First-principles data

compound & space group & functional & result \\
\hline
Eu2Y2Rh9Ge5 & R-3m & PBE+U & atomic volume 17.7 A^3/atom \\
monoclinic PbSi$_{5}$C$_{6}$ & Cm & GFN1-xTB (tight binding) & bulk modulus B 186 GPa \\